Task: estimate the PET-OMat-S (machine-learned potential) result for potassium sodium indium silicide (KNaIn2Si2) (No. 99).
Answer: atomic volume 28 Å^3/atom

Task: estimate the PBEsol result for InGaAlAs3 (Imm2).
Answer: atomic volume 24 Å^3/atom